Computed values

formula	symmetry	theory	mean atoms-in-molecules (AIM) basin volume for Mn [Å^3]	mean atoms-in-molecules (AIM) basin volume for Ge [Å^3]	mean atoms-in-molecules (AIM) basin volume for C [Å^3]
Mn<sub>3</sub>GeC	I4/mcm	r2SCAN meta-GGA	10.4	17.1	9.9